* Br3CsTl (space group R-3): r2SCAN with spin–orbit coupling bandgap (r2SCAN, SOC included) 0.70 eV
* Al2As2Sr (space group P2/m): HSE06 calculated min. direct gap 1.28 eV, calculated fundamental gap including spin–orbit effects 1.03 eV
* Hf3TiZn2 (space group P4mm): r2SCAN ⟨V_Bader⟩(Hf) 19.0 Å3, ⟨V_Bader⟩(Ti) 13.2 Å3, ⟨V_Bader⟩(Zn) 20.1 Å3
* zinc(II) oxide (ZnO) (space group R3m): r2SCAN E_f -1.63 eV/atom; vs lab value: ZnO (zincite, P63mc): formation enthalpy -348.28 kJ/mol (298 K)